Calculated properties

At the GGA-PBEsol level, the band of the umbrella of CH3 bonded to Si (3 modes per cell) at the reacting site after the step SiMe3Cl → SiMe3* + Cl* on bare monoclinic HfO2(-111) (1.3 nm² cell) (remark: such values missed their lab check in r2SCAN+rVV10; the product may have lower forms) shows an intensity-weighted mean harmonic frequency of 1205 cm⁻¹.
According to r2SCAN + one-dimensional multiphonon theory with HSE06 coupling, a F–Hf defect pair (F$_{i}$–Hf$_{Si}$) in quartz (silica) in P3$_2$21 (total magnetization (μB): 1 for q = 0, 0 for q = -1, metastable minimum for q = 0) (remark: from an extrapolated curve; near or past the s-wave limit, so it only shows fast capture; such values missed their lab check badly, and real capture can be far faster) has a hole trapping cross-section at room temperature, direct multiphonon mechanism, trap charge -1 before capture of 2.4e-12 cm².
At the HSE06 band edges on the r2SCAN+rVV10 line-up level, a zero-bias junction of w-Zn$_{0.67}$Mg$_{0.33}$O(0001) with C-terminated TiC(111) on both sides (single-domain film of 8 cation layers, zigzag-chain ordering of the minority cation, NaCl-type TiC coherently strained to the film) (remark: this method missed its lab check; the electrode is strained by up to 6.1%; an electrode reconstructed; an interface reacted) shows a conduction-band offset from the electrode Fermi level (P away from the interface) of 1.88 eV, an n-type SBH (polarization into the interface) of 0.71 eV, a hole barrier height for polarization directed away from the interface of 1.60 eV and a hole Schottky barrier height with polarization pointing toward the interface of 2.77 eV.
At the r2SCAN+rVV10 + harmonic transition-state theory level, a non-defective Hf–O bond near the amorphous HfO$_2$/1L-MoS$_2$ interface (1.6 Å into the amorphous HfO2 from interface 1, total charge 0, reaction: Hf-O + H2 → Hf-H + H-O) (remark: one path at one site in one model; only H's modes are counted; no tunnelling; not checked against measurements) shows a KIE (k$_H$/k$_D$) of the forward reaction at 125 °C of 3.2, a KIE (k$_H$/k$_D$) of the forward reaction at 400 °C of 2.3, a reverse H/D kinetic isotope effect at 125 °C of 2.7 and a reverse H/D kinetic isotope effect at 400 °C of 2.1.
At the r2SCAN with HSE06 band edges level, W at an interstitial site (W$_{i}$) in ordered Sc$_{0.125}$Al$_{0.875}$N in Cm (alloy with ordered site occupancies, growth conditions best suited to forming the defect, μ_W − μ_W(elemental) = 0 eV) (remark: a lower state may be missing; not checked against measurements) shows a defect formation energy of the -1 charge state for E$_F$ at the valence band edge of 14.79 eV, a defect formation energy of the -2 charge state for E$_F$ at the valence band edge of 19.58 eV and a defect formation energy of the -3 charge state for E$_F$ at the valence band edge of 25.10 eV.
According to ωB97M-V//r2SCAN+rVV10, the ligand transfer F* + Ga(NMe2)3 → NMe2* + GaF(NMe2)2, which hands NMe2 to a top Al atom (originally bonded to 2 O and 2 F) on amorphous Al2O3 with 7.2 F per nm² (1.11 nm² cell) (remark: not checked against measurements; one patch of a glass that a learned potential made; the surface is metastable, as it has a lower form) has a reactant adsorption energy before reaction (negative means binding) of -2.21 eV, a ΔE$_{rxn}$ (separated reactants → separated products) of 0.22 eV, an energy of the adsorbed products relative to the separated reactants, before desorption of -1.29 eV and a product desorption energy of 1.51 eV.
At the r2SCAN+rVV10 level, the etch step (*Ge)(*GeH)GeF2 + H2O(g) → (*Ge)GeF2(OH) + *GeH2 (H2O breaking the Ge-Ge chain bond; once the site has reacted with 1 HF) on Ge(110), with one H on each top Ge atom (1.36 nm² cell) (remark: its k-points omit Γ, so the gap may be too wide) shows a theoretical band gap of the thin slab before the reaction step, including surface states of 2.05 eV, a theoretical thin-slab band gap including surface states at the transition state of 1.49 eV and a theoretical bandgap of the thin slab with surface states in the adsorbed-product configuration of 1.83 eV.
At the binary-encounter-Bethe (BEB) theory on G0W0 levels//ωB97X-D3(BJ) level, gaseous AsOF2 (name: difluorooxoarsenic) (remark: not checked against measurements) shows a total ionisation cross section σ$_{ion}$ for 15 eV electrons of 0.250 Å², a total ionisation cross section σ$_{ion}$ for 20 eV electrons of 1.32 Å², a total ionisation cross section σ$_{ion}$ for 30 eV electrons of 3.43 Å², a total ionisation cross section σ$_{ion}$ for 50 eV electrons of 5.63 Å², a total ionisation cross section σ$_{ion}$ for 70 eV electrons of 6.48 Å² and a total ionisation cross section σ$_{ion}$ for 100 eV electrons of 6.78 Å².